DFT-LDA predicts that Ca5Mg (space group C2/m) has a computed band gap Eg of 0.00 eV.

r2SCANh gives C8H6BrN (space group P-1) a computed band gap Eg of 4.38 eV.

PBEsol+D3(BJ) gives AsSe2 (space group C2/m) (8 GPa) a computed band gap Eg of 0.00 eV.

HSE06 hybrid DFT gives BaCuPSe4 (space group I-4) a computed band gap Eg of 2.31 eV.